Simulation summary

monoclinic Mg4SnBi (C2/m, No. 12); r²SCAN; EFG Vzz (Mg): -0.65 ×10²¹ V/m²; asymmetry parameter η of the Mg EFG tensor: 0.24; Mg quadrupolar coupling constant CQ (absolute value): 3.14 MHz; highest nuclear quadrupole resonance frequency of magnesium: 0.931 MHz; EFG Vzz (Sn): 5.99 ×10²¹ V/m²; asymmetry parameter η of the Sn EFG tensor: 0.45